Simulation summary

DFT-r2SCAN run on KSmP4O12 (space group No. 15), 300 K finished: 100 × F_cubic/F_harmonic at classical thermal displacements = 13, four-phonon percentage of the total scattering rate of heat-carrying phonons = 18, percentage of lattice thermal conductivity from wave-like tunnelling = 34